Computed values

Task: estimate the r²SCAN+rVV10 result for Re₂Se₃S (P1̄).
Answer: mass density 8.72 g cm⁻³, E_hull (compound itself excluded from the hull) -4 meV/atom and cohesive energy (E_coh) 5.05 eV atom⁻¹

Q: What does r²SCAN give for HgTiB (P6₃/mmc)?
A: The mass density is 10.14 g cm⁻³, the E_hull (compound itself excluded from the hull) is 5 meV/atom, the cohesive energy (E_coh) is 4.37 eV atom⁻¹ and the density of states at the Fermi energy is 0.31 per eV per atom.

Q: What does r²SCAN+rVV10 give for CsTiBr4 (Cmcm)?
A: The mass density is 4.05 g cm⁻³, the E_hull (compound itself excluded from the hull) is 106 meV/atom and the cohesive energy (E_coh) is 3.54 eV atom⁻¹.

Task: estimate the r²SCAN result for In₃AuBa (I4mm).
Answer: mass density 8.09 g cm⁻³, E_hull (compound itself excluded from the hull) -30 meV/atom, cohesive energy (E_coh) 3.15 eV atom⁻¹ and density of states at the Fermi energy 0.39 per eV per atom